Computed values

According to MACE-MPA-0 (machine-learned potential), PrIr2Ge2 [P4/nmm] has a volume of 18.8 A^3/atom.
According to AM05, a substitutional Ge impurity at the In site (11-fold site) in SrAg6In4 [P3] (1 in 12) (remark: doubtful: it includes the strain energy of another functional's geometry) has a substitutional energy of 0.26 eV.
At the HSE06 hybrid DFT level, a substitutional Bi impurity at the Ge site (site 3 of 3) in LiGeSe2 [P-1] (1 in 6) shows a calculated energy of the lowest unoccupied state relative to the highest occupied state of 0.000 eV.
According to r2SCAN meta-GGA, a (110) slab of IrPtSi [F-43m] (11.9 Å film) has a D(E) averaged from about 0.2 eV below to about 0.2 eV above EF of 0.394 states/eV per atom.
At the HISS level, a (110) slab of HgZnSSe [P2221] (4.1 Å film) shows a calculated band gap Eg of 3.07 eV.
At the r2SCAN meta-GGA level, disodium cyanamide [C2/m] shows a formation energy from the elements of -0.60 eV atom⁻¹.
According to GGA-PBEsol, a substitutional Be impurity at the Fe site in CoFe [Pm-3m] (1 in 16) has a substitutional energy of -0.55 eV.
According to HSE06 hybrid DFT, a neutral Pb vacancy (site 1 of 2) in Pb4SnTe5 [Immm] (30-atom cell) has a calculated largest gap near EF of 0.876 eV and a calculated energy of the lowest unoccupied state relative to the highest occupied state of 0.000 eV. Experiment gives Pb0.8Sn0.2Te (alloy, Fm-3m) a band gap of 0.21 eV (300 K, p-type, electrolyte contact, near-surface region, capacitance-voltage extrapolation).
At the HSE06 hybrid DFT level, the (11-20) surface of CsRbAuCl [R3m] (14.4 Å film) shows a calculated band gap Eg of 3.14 eV.
At the GGA-PBEsol level, a thin film exposing the (001) face of Fe2PdNi6 (about 7 Å thick (on the ordered crystal's own axes), with Co for the outermost Ni) shows a mean nearest-neighbor separation of 2.374 angstrom, a geometric thickness (center to center of the outermost atoms) of 6.073 angstrom and a nearest-neighbour separation between a substitutional atom and the host film of 2.325 angstrom.
At the DD-RSH-CAM level, CsNa2AgO2 [Fmmm] shows a median energy of optical excitations of 8.226 eV.
According to r2SCAN meta-GGA, a (101) slab of Nb5CrMn4 [P4/mmm] (11.9 Å film) has a γ_surf of 2.36 J/m^2.